a-InGaZnO$_{4}$ at a low density of 5.53 g/cm³, Zn atom (bonded to 4 O; to 5 O without the defect; 2.64 Å from the defect) at an O vacancy (charge 0; the missing O was bonded to 1 In, 1 Ga and 2 Zn; nearest metals Ga at 1.6 Å, Zn at 1.8 Å, In at 2.2 Å, Zn at 2.6 Å and Ga at 3.5 Å) by LAK on r²SCAN geometries (remark: such values missed their lab check; a learned potential made the glass) → ⁶⁷Zn NQCC (C_Q) -14.2 MHz